First-principles data

DFT (r2SCAN) gives the Σ9 (114)[1-10] symmetric tilt grain boundary in bcc Mo (remark: this method missed its lab check) a γGB of 2.092 J/m^2 and an excess volume per unit area of 0.28 angstrom.
RPBE predicts that atomic O adsorbed on bare TiN(111), ending in Ti (adsorbate density 1.08 nm^-2) (remark: the same calculation in r2SCAN+rVV10 missed its lab check; the slab's magnetism is unchecked) has an adsorption energy (negative if bound) of -8.01 eV and an adsorption energy referenced to half a gas-phase O₂ molecule of -5.11 eV.